r2SCANh run on CaZn2As2 in P-3m1, #164 finished: theoretical smallest valence-to-conduction band gap at the same k-point = 1.475 eV